At the GGA-PBEsol level, rhombohedral ThBi (space group R-3m, rhombohedral) (+2% uniaxial deformation along [0001]) shows a density of electronic states g(E) within roughly 0.2 eV on either side of the Fermi level of 1.020 states/eV per atom, a mean magnitude of the group velocity on the Fermi surface of 5.831 10⁵ m/s and a uniaxial stress (+ tensile, − compressive) of 1.440 GPa.
According to TASK, cubic GdAu2Mg (space group Fm-3m, cubic) (same cell size and shape as GdAu2Li) has a density of electronic states g(E) within roughly 0.2 eV on either side of the Fermi level of 0.495 states/eV per atom, a mean magnitude of the group velocity on the Fermi surface of 8.048 10⁵ m/s, a spin polarization near the Fermi level of -1.98 % and a largest local magnetic moment (spin contribution) of 6.837 μ_B.
At the GGA-PBEsol level, Au2AgSb (space group P4/mmm) (remark: doubtful) shows a density of electronic states g(E) within roughly 0.2 eV on either side of the Fermi level of 0.375 states/eV per atom.
At the MS0 level, orthorhombic Zr2TaGe6 (space group C222, orthorhombic) shows a density of electronic states g(E) within roughly 0.2 eV on either side of the Fermi level of 0.298 states/eV per atom.
At the BEEF-vdW level, θ-Al2Cu ((100) in-plane biaxial strain of -1.2%) shows a density of electronic states g(E) within roughly 0.2 eV on either side of the Fermi level of 0.326 states/eV per atom.
At the GGA-PBEsol level, tetragonal Ta2FeIr2CoAl2 (space group P-4m2, tetragonal) shows a density of electronic states g(E) within roughly 0.2 eV on either side of the Fermi level of 0.512 states/eV per atom, a spin polarization near the Fermi level of 54.00 % and a largest local magnetic moment (spin contribution) of 1.311 μ_B.
At the r²SCAN level, tetragonal La3Ni2 (space group I4/mmm, tetragonal) shows a density of electronic states g(E) within roughly 0.2 eV on either side of the Fermi level of 1.122 states/eV per atom.
According to vdW-DF2, Ag2SnPbTe4 (space group Fmm2) (on the lattice of Ag2SnGeTe4) has a density of electronic states g(E) within roughly 0.2 eV on either side of the Fermi level of 0.197 states/eV per atom.
According to GGA-PBEsol, tetragonal ScCdIn2 (space group P4/mmm, tetragonal) has a density of electronic states g(E) within roughly 0.2 eV on either side of the Fermi level of 0.354 states/eV per atom and a mean magnitude of the group velocity on the Fermi surface of 7.476 10⁵ m/s.
At the PBEsol+SOC level, orthorhombic CdZnTe2 (space group Amm2, orthorhombic) shows a density of electronic states g(E) within roughly 0.2 eV on either side of the Fermi level of 0.316 states/eV per atom and a mean magnitude of the group velocity on the Fermi surface of 5.103 10⁵ m/s.
At the PBEsol+SOC level, tetragonal Co4Ni4N (space group I4/mmm, tetragonal) (+3.6% uniaxial deformation along [001]) shows a density of electronic states g(E) within roughly 0.2 eV on either side of the Fermi level of 1.414 states/eV per atom, a largest local magnetic moment (spin contribution) of 1.262 μ_B and a largest orbital moment magnitude on any atom of 0.063 μ_B.
At the LDA level, hexagonal KCoBr3 (space group P63/mmc, hexagonal) (ferromagnetic configuration) shows a density of electronic states g(E) within roughly 0.2 eV on either side of the Fermi level of 0.993 states/eV per atom, a spin polarization near the Fermi level of -94.92 % and a largest local magnetic moment (spin contribution) of 2.403 μ_B.
According to GGA-PBEsol, tetragonal Rh3Ga (space group I4/mmm, tetragonal) has a density of electronic states g(E) within roughly 0.2 eV on either side of the Fermi level of 0.822 states/eV per atom and a mean magnitude of the group velocity on the Fermi surface of 2.249 10⁵ m/s.
At the r2SCAN+rVV10 level, tetragonal Ca2NiLi3Ga4 (space group P-4m2, tetragonal) shows a density of electronic states g(E) within roughly 0.2 eV on either side of the Fermi level of 0.515 states/eV per atom.
According to GGA-PBEsol, tetragonal CaScPb6 (space group P4/mmm, tetragonal) (same cell size and shape as CaScIn6) has a density of electronic states g(E) within roughly 0.2 eV on either side of the Fermi level of 0.501 states/eV per atom.
At the HSE level, A15 Mo3Si (space group Pm-3n) (-4.5% uniaxial strain along [001]) (remark: doubtful) shows a density of electronic states g(E) within roughly 0.2 eV on either side of the Fermi level of 0.355 states/eV per atom.